First-principles data

Compound; Symmetry; Functional; Result
SrPtGaGe2; I-4m2; r2SCAN; ρλ figure of merit along the worst transport axis 33.6 ×10⁻¹⁶ Ω m²
chromium molybdenum sulfide CrMoS₄; P6̄m2; r²SCAN+rVV10; ρλ figure of merit along the worst transport axis 855 ×10⁻¹⁶ Ω m²
Zr2RhGe2; P4/mbm; r2SCAN; ρλ figure of merit along the worst transport axis 78.7 ×10⁻¹⁶ Ω m²
TaCu₄Zn₅ intermetallic; P4/mmm; r2SCAN; ρλ figure of merit along the worst transport axis 19.8 ×10⁻¹⁶ Ω m²
scandium manganese germanide ScMn₆Ge₆; Immm; r2SCAN; "ρλ figure of merit along the worst transport axis 28.7 ×10⁻¹⁶ Ω m²; degree of spin polarization of the current 16 %"
Y₆Ir₅ intermetallic; Immm; r2SCAN; ρλ figure of merit along the worst transport axis 23.1 ×10⁻¹⁶ Ω m²
Ba4Au3Bi; I4/mmm; r2SCAN; ρλ figure of merit along the worst transport axis 36.6 ×10⁻¹⁶ Ω m²
La8CoRu2; C2/m; r2SCAN; ρλ figure of merit along the worst transport axis 43.6 ×10⁻¹⁶ Ω m²